Simulation summary

According to HSE, vanadium incorporated on the Si sublattice in low quartz (silica) (charge -1, spin 1, about C2 symmetry, nucleus: V with 4 O at 1.86 Å, part of the defect and with the most spin) (remark: transition-metal guests' couplings missed their lab check; the orbital term is left out, and may be large) has an A(⁵¹V) principal value (smallest in magnitude) of -124 MHz, a principal ⁵¹V hyperfine coupling constant of intermediate magnitude of -126 MHz, a largest-magnitude principal value of the ⁵¹V hyperfine tensor of -128 MHz and a core spin-polarization contribution to A$_{iso}$(⁵¹V) of -228 MHz.